| Formula | Symmetry | System | Method | Result |
|---|---|---|---|---|
| Th₃SbAs₃ | R3c | - | r2SCAN+rVV10 | E_f -1.43 eV per atom |
| TlCo₄La₄ | Cmc2₁ | double counting: fixed, bands: r2scan, kelvin: 600 | r2SCAN+DMFT at 600 K with a fixed double counting, paramagnetic | energy gap from paramagnetic DMFT 0.0 eV; largest screened local moment along one axis from paramagnetic DMFT 0.70 Bohr magnetons; largest DMFT instantaneous on-site magnetic moment (z component) 1.53 Bohr magnetons |